formula  space group  system  theory  remark  ionization potential [eV]
Pb3Sn3S2Se4  P-3m1  (10-10)-oriented surface, 3.6 Å thick film  r²SCAN  -  4.7
CaAg2SiSe4  I222  (100)-oriented surface, 10.6 Å thick film  r2SCAN+D3(BJ)  -  5.4
BaMoF6  -  (11-20) film, about 11 Å thick (on the ordered crystal's own axes), with H for the outermost F  r²SCAN  -  5.4
Mg2GeSe4  I-42m  (101)-oriented surface, 5.2 Å thick film  HSE  -  7.0
SrSnS2  Cm  (010)-oriented surface, 8.8 Å thick film  DFT-LDA  -  4.0
Ba2SnTe3  C2/c  (001)-oriented surface, 13.6 Å thick film  HISS  -  4.4
PbCd2STe2  P3m1  (11-20) surface, 4.7 Å film  r²SCAN  -  5.6
Cs4RhO4  C2/m  (010)-oriented surface, 6.6 Å thick film  HISS  -  3.1
Sn6SSe5  C2/m  (010)-oriented surface, 12.6 Å thick film  HSE  -  4.8
CsMgI3  P63/mmc  (10-10) surface, 21.1 Å film  r2SCAN+D4  -  5.5
In3Al2P3Sb2  Cm  (010)-oriented surface, 6.3 Å thick film  HSEsol  -  5.6
BPSe4  I-4  (100)-oriented surface, 8.4 Å thick film  r²SCAN  -  5.5
CdHgTe2  P21/c  atomically thin sheet, 3 layers thick  DFT-LDA  -  5.2
MgSb2F8  C2/m  sheet, 2 layers  r2SCAN+D3(BJ)  -  7.0
In4AlAs3Sb2  R3m  (11-20)-oriented surface, 6.5 Å thick film  GGA-PBEsol  -  4.9
La2PtN2  I4/mmm  (001)-oriented surface, 12.6 Å thick film  HSE  -  2.7
Ag2TlAsS4  I222  (010)-oriented surface, 16.9 Å thick film  GGA-PBEsol  doubtful: the cells may differ in a second way, such as a distortion that only some of them made, so their differences needn't come from the stated change  5.2
ScBr3  -  Se substituting for Br in a sheet, 4.17% Se  GGA-PBEsol  -  6.8
Ba2Y2O5  C2/m  (010)-oriented surface, 8.5 Å thick film  r²SCAN  -  3.6
HfTiNi2Si2  R3m  (11-20)-oriented surface, 4.0 Å thick film  HSE  -  4.1
CaMgSbI  -  atomically thin sheet  HSE  -  5.6
MgY2F8  C2/m  (001)-oriented surface, 4.3 Å thick film  HISS  -  11.9
Rb2PdH2  I4/mmm  (110)-oriented surface, 9.0 Å thick film  HSE  -  3.4
CoAsO4  C2/m  atomically thin sheet, 4 layers thick  r2SCAN+D3(BJ)  -  7.7